{"compound": "amorphous multicomponent oxide with In, Ga and Zn cations in a mole ratio of 1:4:1", "system": "O atom (bonded to 3 Ga; 3.05 Å from the defect) at an O vacancy holding one H (charge -1; as H on metal; the missing O was bonded to 2 Ga; nearest metals Ga at 1.9 Å, Ga at 2.3 Å, Zn at 2.6 Å, Ga at 2.9 Å and Zn at 3.0 Å)", "method": "LAK on r²SCAN geometries", "remark": "such values missed their lab check; a learned potential made the glass; metals trap two of the electrons, and in HSE06 such forms are almost never as stable as charge +1; the sign means little, as η is near 1", "quadrupole coupling C_Q of ¹⁷O [MHz]": 3.08}
{"compound": "amorphous In-Ga-Zn oxide (In:Ga:Zn = 2:1:2)", "system": "O atom (of a hydroxyl; neighbours Zn at 1.96 Å (which has 4 O), Zn at 1.96 Å (4 O), Zn at 2.19 Å (5 O); H at 0.978 Å; 0.98 Å from the defect) at interstitial H (charge +1; as a hydroxyl; nearest metals Zn at 2.4 Å, Zn at 2.5 Å, Zn at 2.5 Å, In at 2.6 Å and In at 3.0 Å)", "method": "r²SCAN", "remark": "such values missed their lab check; a learned potential made the glass; includes a lasting rearrangement of the glass", "quadrupole coupling C_Q of ¹⁷O [MHz]": -5.90, "field-gradient asymmetry η": 0.54}
{"compound": "Hf0.5Zr0.5O2 (polar orthorhombic, No. 29) doped with Ca and Ta on 6.25% and 12.5% of the cation sites respectively", "system": "0 GPa, Hf13Zr13Ta4Ca2O64 quasirandom supercell, single configuration", "method": "r²SCAN+rVV10", "effective coordination number of Ca": 6.7, "mean bond length of Ca [Å]": 2.290, "effective coordination number of O": 3.3, "mean bond length of O [Å]": 2.123}
{"compound": "amorphous-phase In2O3", "system": "72 In atoms, undefected host, quenched structure no. 7", "method": "r²SCAN", "remark": "not checked against measurements; a learned potential made the glass", "mean initial-state In 1s binding-energy shift (of the 6 bonded to 4 O, relative to the mean of all) [eV]": 0.22, "mean initial-state In 1s binding-energy shift (of the 32 bonded to 5 O, relative to the mean of all) [eV]": 0.05, "mean initial-state In 1s binding-energy shift (of the 34 bonded to 6 O, relative to the mean of all) [eV]": -0.09}
{"compound": "one adsorbed Y atom on an Ru(10-10) substrate", "method": "PBEsol", "distance to the nearest Ru atom (at the easiest hop's saddle) [Å]": 2.76, "height above the clean surface's outermost atom (at the easiest hop's saddle) [Å]": 1.76, "Bader charge (at the easiest hop's saddle) [e]": 1.35, "magnitude of its Hirshfeld spin moment (at the easiest hop's saddle) [μB]": 0.00}
{"compound": "CH3F adsorbed on Hf/N-terminated HfN(100)", "method": "r²SCAN+rVV10//rev-vdW-DF2", "remark": "the same calculation in rev-vdW-DF2 missed its lab check", "adsorption energy (negative if bound) [eV]": -0.61, "formation energy (against CH4(g), HF(g) and H2(g)) [eV]": 0.59}
{"compound": "amorphous ternary oxide containing indium and zinc in a mole ratio of 5 to 1", "system": "O atom (bonded to 2 In and 1 Zn; to 3 In without the defect; 1.56 Å from the defect) at interstitial H (charge -1; as a hydroxyl; nearest metals In at 2.6 Å, In at 2.7 Å, In at 2.7 Å, In at 3.0 Å and In at 3.1 Å)", "method": "r²SCAN", "remark": "not checked against measurements; a learned potential made the glass; it may ionize in a larger cell; metals trap two of the electrons, and in HSE06 such forms are almost never as stable as charge +1; includes a lasting rearrangement of the glass; without the cell's charged background, about 0.2 eV higher per unit of positive charge; with the core hole its sign may differ", "initial-state O 1s binding-energy shift (relative to its element's mean in the defect-free film) [eV]": -0.43, "initial-state O 1s binding-energy shift (relative to the same atom without the defect) [eV]": -0.21}
{"compound": "β-Ga2O3(010) slab with a fluorinated surface holding 11.6 F per nm²", "system": "reaction Ga* + F* + CF3COOH(g) → Ga(CF3COO)* + HF(g) at a top Ga atom (originally bonded to 3 F and 2 O), cell area 1.37 nm²", "method": "rev-vdW-DF2//r²SCAN+rVV10", "remark": "not checked against measurements; the surface is metastable, as it has a lower form", "reaction energy of the ligand's uptake [eV]": -0.82}
{"compound": "bare β-Si3N4(0001)", "system": "N atom (in C6H14NSi; bonded to 2 C and Si) of reacted SiH3(NiPr2) (split into C6H14NSi (on N and Si), H (on Si) and 2 × H (on N)), coverage 0.67 per nm²", "method": "HSE06 ΔSCF on r²SCAN+rVV10 geometries", "remark": "not checked against measurements; the surface is metastable, as it has a lower form; other products may be lower", "core-level N 1s binding-energy shift (relative to N bonded to 2 C and Si in gaseous SiH3(NiPr2)) [eV]": -0.21}
{"compound": "bare C54-phase TiSi2(001)", "system": "surface Ti atom (bonded to 8 Si, and to S of the adsorbate; 0.1 Å below the adsorbate-free surface's top heavy atom) beside reacted SOCl2 (split into S (on Si and Ti), O (on Si and Ti) and 2 × Cl (on Ti)), at a coverage of 0.64/nm²", "method": "r²SCAN ΔSCF on r²SCAN+rVV10 geometries", "remark": "its lab check passed, but had no case like this; the thin slab distorts; the surface is metastable, as it has a lower form; its calibration, in a metal, may not carry over; other products may be lower", "core-level Ti 2p3/2 binding energy (from the Fermi level, calibrated to one measured line) [eV]": 453.81}
{"compound": "gaseous TaF4(NiPr2)⁻", "system": "doublet, anion of: (diisopropylamido)tetrafluorotantalum", "method": "ωB97X-D3(BJ)", "zero-point energy [eV]": 5.529}
{"compound": "ZrSi2", "space_group": "Cmcm", "system": "freestanding 0.99 nm thick membrane with (010) surface orientation, made, [001] transport at 300 K, 6 atomic layers, two Si-terminated surfaces with an as-cut outer Si–Zr interlayer distance of 2.14 Å", "method": "PBEsol + non-self-consistent spin-orbit coupling on rescaled r²SCAN geometries", "remark": "not checked against measurements", "ballistic conductance per width [G₀/nm]": 10.1, "ballistic conductance per cross-sectional area [×10¹⁵ S/m²]": 0.794, "ratio to the bulk's ballistic conductance per area": 2.11, "ratio to the bulk's conductivity (at the same constant relaxation time)": 1.36}
{"compound": "Br adsorbed on clean InP(110), coverage 2.7 nm⁻²", "system": "cell area 1.47 nm²", "method": "r²SCAN+rVV10", "remark": "a rebuilt layer, which a real surface needn't reach; from a provisional projection", "mean ICOHP of the intact back bonds to P before the modification (surface In bonded to 1 Br of the added atoms) [eV]": -4.62, "mean ICOHP of the intact back bonds to P after the modification (surface In bonded to 1 Br of the added atoms) [eV]": -4.59}
{"compound": "3 H added to a Ga vacancy near the interface of a-Al2O3 deposited on a-InGaZnO4", "system": "2.2 Å from interface 1 on the amorphous InGaZnO4 side", "method": "r²SCAN", "remark": "one site in one model; an unsure charge correction; the passivant doesn't stay bonded at the defect; the defect moves or rebonds away from this site; its depth differs with its charge; not checked against measurements", "passivation reaction energy (negative if exothermic) exchanging atoms with H2 molecules (Fermi level at mid-gap of amorphous InGaZnO4) [eV]": -6.36}
{"compound": "clean m-HfO2(-111)", "system": "C atom (bonded to 3 H and N; C-N 1.45 Å; one of 7 alike) of intact adsorbed Zr(NMe2)4, at a coverage of 0.76/nm²", "method": "HSE06 ΔSCF on r²SCAN+rVV10 geometries", "remark": "its lab check passed, but had no case like this", "core-level C 1s binding energy (from the vacuum level of the adsorbate-free surface, calibrated to one measured line) [eV]": 290.59}
{"compound": "gas-phase abstraction Co(N,N,N',N'-tetramethylethylenediamine)Cl2 + OH → Co(CH3N(CH3)CH2CHN(CH3)CH3)Cl2 + H2O", "system": "tmeda: tetramethylethylenediamine", "method": "PW6B95-D3(BJ)//ωB97X-D3(BJ)", "remark": "the same calculation in ωB97M-V missed its lab check on transition metals' reaction enthalpies; spin-contaminated", "reaction enthalpy at 298 K [kJ/mol]": -113.7}
{"compound": "reactant complex of the gas-phase ligand exchange Cu(dmap)2 + SiH2Cl2 → CuH(dmap) + SiHCl2OCH(CH2N(CH3)2)(CH3)", "system": "doublet; dmap: 1-dimethylamino-2-propoxide", "method": "PW6B95-D3(BJ)//ωB97X-D3(BJ)", "remark": "not checked against measurements", "enthalpy at 298 K relative to the separated reactants [kJ/mol]": -69.3}
{"compound": "α-cristobalite SiO2(101) with 4.9 single silanols per nm²", "system": "band of the antisymmetric Si-Cl stretch of Cl bonded to Si (mixed with the skeletal bend at Si bonded to three Cl and O; 3 modes per cell) at the reacting site after the step Hf-O-H* + SiCl4 → Hf-O-SiCl3* + HCl (earlier: HfCl4 binds at O-H and loses Cl as HCl, then H2O replaces the grafted group's Cl with OH, releasing HCl (three times)), 1.6 nm² cell", "method": "r²SCAN+rVV10", "remark": "the product may have lower forms", "mean length of the stretching bonds [Å]": 2.032, "Cartesian force constant between the bond's two atoms (along the bond) [eV/Å²]": 15.2, "share of the named motion in the band [%]": 54}
{"compound": "the gas-phase silylation CrO2Cl2 + SiHCl3 → CrO2(SiCl3)Cl + HCl", "method": "PBE0-D3(BJ) on a saddle from the learned potential OrbMol-v2", "remark": "not checked against measurements; DFT didn't confirm this saddle", "transition-state electronic energy relative to the separated reactants (singlet path) [kJ/mol]": 140.3}
{"compound": "AlN", "system": "substitutional S impurity at the N site neighboring a substitutional Hf impurity at the Al site, charge 0, spin 1, about C3v symmetry, nucleus: Al with 4 N at 1.89 to 1.93 Å, 4.39 Å from the atom with the most spin", "method": "DD-PBE0 on HSE06 geometries", "quadrupole coupling eQVzz/h of ²⁷Al [MHz]": 4.30, "net spin on the atom (in its Voronoi cell) [electrons]": 0.009}
{"compound": "WO2Cl2 + SiHCl3 → WO2(SiCl3)Cl + HCl (silylation, gas phase)", "method": "ωB97M-V//ωB97X-D3(BJ)", "Eckart tunneling factor at the highest transition state (100 °C)": 1.3, "Eckart tunneling factor at the highest transition state (200 °C)": 1.2, "Eckart tunneling factor at the highest transition state (300 °C)": 1.1, "Eckart tunneling factor at the highest transition state (400 °C)": 1.1}
{"compound": "adsorbate-free hexagonal La2O3(0001) surface", "system": "reaction La* + TaCl5(g) → [1 Ta in La's place, with 2 Cl adsorbed]* + LaCl3(g) at a top La atom (originally bonded to 6 O), cell area 1.20 nm²", "method": "rev-vdW-DF2//r²SCAN+rVV10", "remark": "not checked against measurements", "reaction energy of the conversion [eV]": -2.81}
{"compound": "amorphous InGaZnO4", "system": "O atom (bonded to 2 In and 1 Ga; 3.47 Å from the defect) at an O vacancy (charge +2; the missing O was bonded to 3 In; nearest metals In at 2.1 Å, In at 2.2 Å, In at 2.4 Å, Ga at 3.2 Å and In at 3.3 Å)", "method": "HSE06 on r²SCAN geometries", "remark": "such values missed their lab check; a learned potential made the glass", "quadrupole coupling C_Q of ¹⁷O [MHz]": 4.68}
{"compound": "amorphous ternary oxide containing indium and gallium in a mole ratio of 3 to 1", "system": "In atom (bonded to 6 O at 2.10 to 2.36 Å) (the 2nd highest in coupling of 3 such), undefected host, quenched structure no. 8", "method": "r²SCAN", "remark": "such values missed their lab check, which had only other elements; a learned potential made the glass", "quadrupole coupling C_Q of ¹¹⁵In [MHz]": -180, "field-gradient asymmetry η": 0.83}
{"compound": "sapphire (Al2O3)", "system": "Pt interstitial defect, charge -1, spin 1/2, about C1 symmetry, nucleus: O with 3 Al at 1.81 to 1.99 Å and 1 Pt at 2.15 Å, 2.15 Å from the atom with the most spin", "method": "r²SCAN on HSE06 geometries", "remark": "this charge is never the stable one; in a test radical the isotropic part was over 25% off the all-electron value", "isotropic ¹⁷O hyperfine coupling a [MHz]": -116, "axial ¹⁷O hyperfine coupling b (A∥ = a + 2b) [MHz]": -25.7}
{"compound": "amorphous multicomponent oxide with In, Ga and Zn cations in a mole ratio of 2:3:1", "system": "O atom (bonded to 2 In and 1 Ga; 3.38 Å from the defect) at an O vacancy (charge +2; the missing O was bonded to 3 In and 1 Ga; nearest metals In at 2.4 Å, In at 2.4 Å, In at 2.5 Å, Ga at 2.6 Å and Ga at 2.6 Å)", "method": "r²SCAN", "remark": "not checked against measurements; a learned potential made the glass; includes a lasting rearrangement of the glass; without the cell's charged background, about 0.2 eV higher per unit of positive charge; with the core hole its sign may differ", "initial-state O 1s binding-energy shift (relative to its element's mean in the defect-free film) [eV]": -0.42, "initial-state O 1s binding-energy shift (relative to the same atom without the defect) [eV]": -0.28}
{"compound": "amorphous Ga-Zn oxide (Ga:Zn = 1:2)", "system": "Ga atom (bonded to 4 O; 2.62 Å from the defect) at interstitial H (charge +1; as a hydroxyl; nearest metals Zn at 2.4 Å, Zn at 2.4 Å, Zn at 2.4 Å, Ga at 2.6 Å and Zn at 2.8 Å)", "method": "r²SCAN", "remark": "not checked against measurements; a learned potential made the glass; includes a lasting rearrangement of the glass; without the cell's charged background, about 0.2 eV higher per unit of positive charge; with the core hole its sign may differ", "initial-state Ga 1s binding-energy shift (relative to its element's mean in the defect-free film) [eV]": -0.56, "initial-state Ga 1s binding-energy shift (relative to the same atom without the defect) [eV]": -0.08}
{"compound": "wurtzite GaN", "space_group": "P63mc", "system": "B on Ga's site next to Mn on Ga's site, charge 0, C1 symmetry, local vibrational mode: the 8th highest of 9, in a phonon gap", "method": "r²SCAN", "share of the mode's kinetic energy (on an N 1.62 Å from the defect's B)": 0.28, "share of the mode's kinetic energy (on the defect's B)": 0.16, "share of the mode's kinetic energy (on an N 1.68 Å from the defect's B)": 0.09, "share of the mode's kinetic energy (on a nearby N, the higher in share of 2 such)": 0.09, "share of the mode's kinetic energy (on an N 1.66 Å from the defect's B)": 0.06, "share of the mode's kinetic energy (on a nearby N, the lower in share of 2 such)": 0.06}
{"compound": "transition state for the gas-phase protolysis reaction Si(CH3)4 + HI → SiI(CH3)3 + CH4", "system": "singlet reaction channel", "method": "ωB97X-D3(BJ)", "Si-C distance (breaking bond) [Å]": 2.20, "Si-C Mayer bond order (breaking bond)": 0.52, "H-I distance (breaking bond) [Å]": 2.25, "H-I Mayer bond order (breaking bond)": 0.36, "Si-I distance (forming bond) [Å]": 3.36, "Si-I Mayer bond order (forming bond)": 0.17}
{"compound": "monoclinic ZrO2(-111) hydroxylated to 4.5 bridged OH groups/nm²", "system": "surface O atom (bonded to H and Zr, and to Si of the adsorbate; 0.4 Å above the adsorbate-free surface's top heavy atom) beside intact adsorbed SiHCl3, at a coverage of 0.75/nm²", "method": "r²SCAN ΔSCF on r²SCAN+rVV10 geometries", "remark": "its lab check passed, but had no case like this; at best metastable, as a reacted form is lower; a bond of the surface opens", "core-level O 1s binding energy (from the vacuum level of the adsorbate-free surface, calibrated to one measured line) [eV]": 537.08, "core-level O 1s binding-energy shift (relative to the substrate's own line) [eV]": 2.42, "initial-state part of the O 1s shift (relative to the substrate's own line) [eV]": 1.05, "final-state (screening) part of the O 1s shift (relative to the substrate's own line) [eV]": 1.37}
{"compound": "ZnO", "system": "H interstitial defect neighboring a substitutional Sn impurity at the Zn site, total magnetization (μB): 0 for q = +3, 1 for q = +2, metastable minimum for q = +3", "method": "HSE06", "remark": "one charge is never the lowest (negative U); the pair isn't bound at some charges", "transition level above valence band (+3/+2) [eV]": 1.66, "transition level below conduction band (+3/+2) [eV]": 0.88}
{"compound": "amorphous multicomponent oxide with In, Ga and Zn cations in a mole ratio of 1:1:2", "system": "O atom (bonded to 1 Ga and 2 Zn; to 1 Ga and 3 Zn without the defect; 1.65 Å from the defect) at interstitial H (charge +1; as a hydroxyl; nearest metals Zn at 2.4 Å, Zn at 2.6 Å, Zn at 2.8 Å, Ga at 2.9 Å and In at 3.0 Å)", "method": "LAK on r²SCAN geometries", "remark": "such values missed their lab check; a learned potential made the glass; includes a lasting rearrangement of the glass; the sign means little, as η is near 1", "quadrupole coupling C_Q of ¹⁷O [MHz]": 2.78}